DFT results

AsGeNi4 (space group Pmn21, no. 31), (120) surface, NM calculation
functional: DFT-r2SCAN
work function: 4.88 eV

Pt2TiZn (space group P4/mmm, no. 123), (211) surface
functional: DFT-r2SCAN
work function: 4.45 eV

LiPt2Sc (space group Fm-3m, no. 225), (111) surface
functional: DFT-r2SCAN
work function: 3.70 eV

BFe2Mn (space group Pnma, no. 62), (301) surface
functional: DFT-r2SCAN
work function: 4.25 eV